DFT results

| compound | case | theory | lattice constant a [Å] | distance between the outermost atomic planes [Å] | avg. dopant–NN distance (6 neighbors) [Å] | areal strain based on area per atom [%] |
|---|---|---|---|---|---|---|
| iron thiogallate (FeGa₂S₄) | Cu-for-Fe substitution in a sheet, 1 in every 4 substituted | GGA-PBEsol | 3.605 | 9.094 | 2.419 | 0.152 |